Calculated properties

When K4AgBr5 in R-3m is calculated with r2SCAN+rVV10, the calculated density is 3.44 g/cc, the energy relative to competing phases is 19 meV/atom and the cohesive energy of the solid is 3.08 eV/atom.
We ran RPBE on the (0001) surface of MgTl in R-3m (remark: relaxed again to a c axis 6% longer than its try's) and found that its Cl adsorption energy (RPBE) is -0.41 eV.
When matlockite-type SrClF in P4/nmm is calculated with HSE06 hybrid DFT, the theoretical smallest valence-to-conduction band separation at the same k-point is 7.34 eV.
We ran r2SCAN+rVV10 on CoFe2AsTe5 in P-1 and found that its calculated density is 8.06 g/cc, its energy relative to competing phases is 42 meV/atom, its cohesive energy of the solid is 3.49 eV/atom and its DOS at E_F is 0.23 per eV per atom.
When ThAuAs in Pnma is calculated with r2SCAN+rVV10, the calculated density is 12.24 g/cc, the cohesive energy of the solid is 5.29 eV/atom and the DOS at E_F is 0.33 per eV per atom.
When Bi2P4O13 in C2/c is calculated with G0W0 with spin-orbit coupling, the theoretical energy band gap is 6.53 eV.
When WOS2(100) surface in C2221 is calculated with band alignment in G0W0 (on r2SCAN's bands), the ionisation potential of the most stable crystal face from one-shot GW is 7.09 eV and the electron affinity χ at the G_0W_0 level is 5.00 eV.
We ran PET-MAD (on structures that it relaxed, not DFT) on the (001) surface of ThFe2Si2 in I4/mmm and found that its MLIP activation barrier E_a for NH3 dissociation from the gas phase at MLIP-optimized geometries is 0.00 eV and its activation energy for NH3* dissociation (ML potential energies and geometries) is 0.86 eV.